Within PBE+D3(BJ), Cu2PI (#187) (at 3 GPa) is found to have a density of states within about 0.4 eV of the Fermi level of 0.369 states/eV per atom.